Simulation summary

B2GP-PLYP-D3(BJ)//ωB97X-D3(BJ) predicts that the dissociative attachment process e + C5F12 → F⁻ + CF3CF2CFCF2CF3 in the gas phase (parent molecule: perfluoropentane) (remark: not checked against measurements) has a 0 K thermochemical limit for the reaction of 1.36 eV.
ωB97M-V//r2SCAN+rVV10 gives AlMe2Cl adsorbed on zinc-blende ZnS(110), with one H2S for each top Zn, a third of them split into SH and H (0.82 intact molecules per nm²) (remark: not checked against measurements; counts from the monomer, though the vapour can be largely dimers) an adsorption energy E_ads (negative = exothermic) of -1.34 eV.
r²SCAN gives a Pd atom occupying a Ti lattice site in TiAl3 in I4/mmm (remark: not checked against measurements) a heat of solution of palladium (references: bulk Pd and bulk Ti) of 0.46 eV.
PBEsol predicts that V_Ru-V_Si divacancy in Ru2Si in Pnma (remark: the same calculation in r2SCAN missed its lab check on diffusion in compounds; its lowest form is 2 × Ru vacancy plus Ru on Si's site) has a defect formation energy (effective), E_f^eff, for the on-stoichiometry crystal at 300 °C of 3.73 eV.
RPBE + defect scattering theory predicts that a P interstitial defect in TiSi in Pnma (remark: not checked against measurements; only the initial slope, as a whole at.% may add far less) has an average residual resistivity per at.% over crystal directions, dilute limit of 106 μΩ cm per at.%.
HSE06 + Boltzmann transport with a constant mean free path predicts that AlB2-type ScB2 (r2SCAN-relaxed structure) (remark: not checked against measurements) has a transverse orbital magnetoresistance Δρ/ρ at Bλ = 100 T nm (averaged over three axes) of 0.31 %, a transverse orbital magnetoresistance Δρ/ρ at Bλ = 1000 T nm (averaged over three axes) of 15 %, a three-axis-averaged longitudinal orbital magnetoresistance at Bλ = 100 T·nm of 0.089 % and a three-axis-averaged longitudinal orbital magnetoresistance at Bλ = 1000 T·nm of 5.9 %.
LDA on r2SCAN+rVV10 geometries gives a zero-bias MIM junction of FE Hf0.5Zr0.5O2(111) (Pca2_1) with Ru(0001) on both sides (6 cation planes thick, ordered alloy, hcp Ru strained to fit the film, abrupt single-domain model, polarization counted from cubic fluorite, with La in place of all the outermost cations and 1/2 O removed for each outermost cation at its top interface) (remark: not checked against measurements; such voltages were far off in lab checks, mostly with the wrong sign) a built-in bias V_bi (TE minus BE electron barrier, D = 0) of 0.45 V.
r2SCAN+rVV10 predicts that the reaction O-H* + HfCpCl3 → O-Hf(C5H5)Cl2* + HCl (HfCpCl3 = trichloro(cyclopentadienyl)hafnium) at a full inhibitor layer of acetic acid (bound by AcOH + OH* → C2H3O2* + H2O; 3.4 per nm²), less one molecule per cell, on amorphous SiO2 with 4.1 OH/nm² (supercell area of 1.45 nm²) (remark: one patch of a glass that a learned potential made; the slab has a lower form) has a partial charge of the reacting O atom at the transition state from Bader analysis of -1.53 e, a partial charge of the reacting H atom at the transition state from Bader analysis of 0.37 e, a partial charge of the reacting Hf atom at the transition state from Bader analysis of 2.48 e and a partial charge of the reacting Cl atom at the transition state from Bader analysis of -0.36 e.
r2SCAN + harmonic transition-state theory predicts that a Si dangling bond (backed by two Si and one O) near the interface of HfO2 on Si(001) (0.6 Å into the Si from interface 2, the lower (001) face of Si against HfO2, total charge 0, reaction: Si-H → H in one of that atom's back bonds) (remark: one path at one site in one model; only H's modes are counted; no tunnelling; the same calculation in HSE06 missed its lab check) has a deuterium kinetic isotope effect (k_H/k_D) on the forward rate constant at 125 °C of 1.9 and a deuterium kinetic isotope effect (k_H/k_D) on the forward rate constant at 400 °C of 1.6.
r²SCAN gives N_O in the Mo(110)/a-Al2O3/Mo(110) stack with 6.2 excess O per nm² (d = 1.0 Å from the electrode's outermost plane, interface 1, 1 Al + 3 Mo coordination, 8.9×10¹³ cm^-2) (remark: one site in one model; the defect moves or rebonds away from this site; includes a wider rearrangement of the stack; only its sign was checked against measurements) an electron barrier shift (positive for an increase in effective work function) of 0.13 eV.
scalar-relativistic ωB97M-V gives a neutral Ru atom interacting with a neutral Ba atom in vacuum (collision: head-on, energy: CM frame, electronic state: lowest found) (remark: not checked against measurements) a distance of closest approach at 1000 eV of 0.718 Å and a distance of closest approach at 3000 eV of 0.519 Å.
optB88-vdW//r2SCAN+rVV10 predicts that tricarbonyl(trimethylenemethane)ruthenium adsorbed on a full inhibitor layer of ethanol (bound by EtOH + OH* → C2H5O* + H2O; 5.6 per nm²), less one molecule per cell, on Cu2O(100) with 5.6 bridging OH per 100 Å² (model for the native oxide on copper) (supercell area of 1.43 nm²) (remark: not checked against measurements) has a non-dissociative adsorption energy (negative if bound) of -0.79 eV.
harmonic transition-state theory on optB88-vdW//rev-vdW-DF2 predicts that the reaction Rh(Me-amd)(CO)2* → Rh(CO)2* + Me-amd* on Si-terminated MnP-type RhSi(011) (axes b < a < c) (Me-amd: N,N'-dimethylacetamidinate) (remark: the same calculation in rev-vdW-DF2 missed its lab check on barriers; a lower minimum than the products' lies just after the saddle; no saddle, as the path falls straight to the products) has a common logarithm of the rate constant of the back reaction in s⁻¹ per site, at 300 °C and unit coverages of 5.7.
LDA predicts that rutile-phase TiO2 containing 2 Al in place of Ti and 1 vacant O site per 8 formula units (coherent epitaxial (101) film on IrO2, most stable of the arrangements tested, P1 structure, in the ideal rutile frame) (remark: not checked against measurements) has an a-axis lattice constant of 4.561 Å, a lattice constant b of 4.440 Å, a unit cell parameter c of 2.932 Å, a V/Z of 29.67 Å^3 and a largest cell-angle deviation Δθ_max from 90° of 1.6 deg.
RPA@r2SCAN on r2SCAN+rVV10 geometries predicts that the (10-10) 180° domain wall in wurtzite ZnO (IDB* polarity boundary, zigzag orientation) (remark: not checked against measurements; in a short cell, with convergence untested) has a domain wall energy density of 177 mJ/m² and a domain-wall sideways-motion barrier per unit area (entire wall advancing one step) of 247.0 mJ/m².
HSE06 on r2SCAN geometries predicts that an In atom (with a share of the trapped electrons; neighbours O at 2.10, 2.33 and 2.34 Å; nearest metal Zn at 3.21 Å; 2.38 Å from the defect) at interstitial H (charge -1; as a hydroxyl; nearest metals In at 2.4 Å, Zn at 2.5 Å, In at 2.6 Å, Zn at 2.6 Å and Ga at 3.5 Å) in a-In–Ga–Zn–O with cation ratio In:Ga:Zn = 1:1:4 (remark: such values missed their lab check, which had only other elements; a learned potential made the glass; it may ionize in a larger cell; metals trap two of the electrons, and in HSE06 such forms are almost never as stable as charge +1) has a C_Q(¹¹⁵In) of -320 MHz and a quadrupole asymmetry parameter η of 0.62.
HSE06 predicts that F adatom on freestanding monolayer 1T-SnSe2 (remark: the same atoms are lower as another defect; not checked against measurements) has a binding energy of the free neutral atom to the sheet (positive if bound) of 1.76 eV.
LAK on r2SCAN geometries gives a Ga atom (neighbours O at 1.80, 1.82 and 1.83 Å; nearest metal Zn at 3.11 Å; 1.75 Å from the defect) with the most spin in its sphere at an O vacancy (charge +1; the missing O was bonded to 1 In, 1 Ga and 2 Zn; nearest metals Ga at 1.8 Å, Zn at 2.1 Å, In at 2.3 Å, Zn at 2.7 Å and Ga at 3.5 Å) in a-InGaZnO4 (cooling rate 270 K/ps) (remark: a learned potential made the glass; it may ionize in a larger cell; this form is never the stable one in HSE06) a l = 0 component of the spin population in the atom's PAW augmentation sphere of 0.053 electrons, a p-electron spin moment of the atom within its PAW sphere of 0.064 electrons and a d-orbital spin population in the atom's PAW sphere of 0.010 electrons.
harmonic transition-state theory on RPBE//rev-vdW-DF2 gives CH3CH(CH3)O(a) → CH3C(CH3)O(a) + H(a) on the Ni(111) facet a log10(k_1/s⁻¹), forward step, T = 200 °C of 3.7, a log10(k_1/s⁻¹), forward step, T = 300 °C of 5.3, a log10(k_1/s⁻¹), forward step, T = 400 °C of 6.5 and a common logarithm of the rate constant of the back reaction in s⁻¹ per site, at 300 °C and unit coverages of 8.7.
r2SCAN+rVV10 gives ZrO2:La (Pca2₁, 6.25% cation-site substitution, 1.56% of O sites vacant for charge balance) (one Zr30La2O63 quasi-random supercell as a single-domain (001) film, equibiaxial strain of +2%, Voigt axes set with 1 on the long axis and 3 on the polarization vector counted from the fluorite structure) (remark: not checked against measurements) a piezoelectric tensor component e33 of -2.23 C m⁻², a piezoelectric tensor component e31 of -3.02 C m⁻², a piezoelectric tensor component e32 of -2.25 C m⁻², a piezoelectric tensor component e15 of -0.64 C m⁻² and a piezoelectric tensor component e24 of 0.48 C m⁻².
DD-PBE0 on HSE06 geometries gives a P atom occupying an O lattice site in alpha-Al2O3 in R-3c (0 charge state, S = 1/2, symmetry close to C2) a total aluminum spin population of 0.10 electrons, a total oxygen spin population of 0.25 electrons and a total phosphorus spin population of 0.64 electrons.
PBEsol + Boltzmann transport predicts that fluorite CoSi2(110) with a flat, clean surface ((1×1) slab) (remark: the same calculation in r2SCAN missed its lab check on pure metals; the bare face reconstructs in a wider cell) has a diffusivity of surface scattering, 1 - p (0 if perfectly specular) of 0.262, a thickness-normalized surface resistivity contribution, Δρ·t per surface, thick film, current-direction average of 4.44 μΩ cm nm, a Δρ·d per surface, thick-film limit, I ∥ [1-10] of 1.02 μΩ cm nm, a Δρ·d per surface, thick-film limit, I ∥ [001] of 7.82 μΩ cm nm, a fraction of drift momentum lost in electron scattering, 1 - p, before relaxation (0 if specular) of 0.235 and a dρ/d(1/t) per surface in the thick-film limit for specularity parameter p = 0 of 16.96 μΩ cm nm.
rev-vdW-DF2 gives the elementary step COH* → OH* + C* on the Al-terminated (110) surface of γ-phase TiAl (remark: this method missed its lab check) an activation energy from the adsorbed reactant of 0.07 eV.
PBE0-D3(BJ)//ωB97X-D3(BJ) gives the gas-phase dissociative ionization e⁻ + Ti(iPr)Cl3 → Ti(iPr)Cl2 + Cl⁺ + 2 e⁻ (remark: not checked against measurements) a 0 K thermochemical limit for the reaction of 17.19 eV.
r2SCAN+rVV10 gives wurtzite Al0.67Sc0.33N with P on 4.17% of the anion sites (stress-free, one quasi-random Al32Sc16P2N46 cell) an Al effective coordination number of 3.9, an average bond distance of Al to its bonded neighbors of 1.910 Å, a Sc effective coordination number of 3.9, an average bond distance of Sc to its bonded neighbors of 2.094 Å, a N effective coordination number of 3.8 and an average bond distance of N to its bonded neighbors of 1.948 Å.
r²SCAN predicts that a H interstitial defect complexed with an O vacancy in anatase TiO2 (charge +1, atom: Ti with 6 O at 1.91 to 2.02 Å, 4.3 Å from the defect) (remark: the H fills the vacancy) has a net Bader charge on Ti in the ground state of 2.33 e and a Δq_Bader(Ti) relative to the pristine bulk of 0.00 e.
scalar-relativistic r2SCAN predicts that a neutral Na atom interacting with a neutral Tc atom in vacuum (lowest-energy state found, separate α and β spatial orbitals) has a net unpaired electron count at an internuclear distance of 0.8 Å of 2, a net unpaired electron count at an internuclear distance of 0.9 Å of 2, a net unpaired electron count at an internuclear distance of 1 Å of 2, a net unpaired electron count at an internuclear distance of 1.1 Å of 2, a net unpaired electron count at an internuclear distance of 1.2 Å of 2 and a net unpaired electron count at an internuclear distance of 1.3 Å of 2.
TASK on r2SCAN geometries predicts that GaN (space group P6_3mc) doped with 6.1×10²⁰ cm⁻³ of Be replacing 1.39% of the Ga atoms (periodic dopants in charge state q = 0, undoped lattice parameters from r2SCAN, w/o SOC) (remark: not checked against measurements) has a zone-folding-corrected Fermi velocity ratio v_F(doped)/v_F(undoped band) of 0.98, a Fermi-surface spectral weight of the unfolded band of 81 %, a relative Be weight in the band's Fermi-surface states of 0.4 % and a replaced-atom character of the undoped band at the Fermi surface of 0.3 %.
HSE06 ΔSCF on r2SCAN geometries predicts that an O atom (neighbours Ga at 1.89 Å (which has 4 O), Ga at 1.94 Å (5 O), Zn at 1.99 Å (3 O), Zn at 2.18 Å (4 O); 2.5 Å from the defect) at an O vacancy (charge 0; the missing O was bonded to 1 Ga and 3 Zn; nearest metals Zn at 1.5 Å, Ga at 1.7 Å, Zn at 1.8 Å, Zn at 2.5 Å and Ga at 3.3 Å) in a-GaZnO (Ga:Zn = 1:1) (remark: not checked against measurements; a learned potential made the glass) has an O 1s core-level binding energy shift relative to the O average in the defect-free film of 0.24 eV.
rev-vdW-DF2 predicts that the reaction CHCNCH* → CHNC* + CH* on Ru(10-11) (remark: not checked against measurements) has a reaction energy for separately adsorbed reactants and products of -0.91 eV.
a mean-field microkinetic model on RPBE//rev-vdW-DF2 (worse than guessing on published processes) gives the thermal ALD cycle Mo(CO)6 → purge → SiH3CH3 → purge for Mo3Si on the Si-terminated (110) surface of Mo3Si (doses: 10 Pa for 2 s then 100 Pa for 10 s, with 5 s purges) (remark: this model missed its lab check; growth from the precursor alone may be false; the model has no sink for the precursor's carbon, so any that stays limits growth; saturation is unsure, as dense layers rebuild the surface; no growth of Mo3Si, with solid C favoured; that may be false, as this functional puts deposition too far uphill) a net per-cycle Mo growth at 300 °C of 0.00 atoms/nm², a net per-cycle Si growth at 300 °C of 0.00 atoms/nm², a net per-cycle Mo growth at 400 °C of 0.00 atoms/nm² and a net per-cycle Si growth at 400 °C of 0.00 atoms/nm².
ωB97M-V//ωB97X-D3(BJ) predicts that the gas-phase Cl-loss channel [IrHCl]⁺ → [IrH]⁺ + Cl (remark: not checked against measurements) has an energy of dissociation at 0 K of 3.15 eV.